the Ga–W pair (neutral atoms, isolated) (lowest electronic state found, relative to the separate atoms) was studied in scalar-relativistic CCSD(T) (remark: not checked against measurements; lacks spin-orbit coupling, which matters here), where its V(r = 1 Å) equals 169.7 eV, its V(r = 1.1 Å) equals 107.3 eV, its V(r = 1.2 Å) equals 68.42 eV, its V(r = 1.3 Å) equals 43.88 eV, its V(r = 1.4 Å) equals 28.21 eV and its V(r = 1.5 Å) equals 18.05 eV.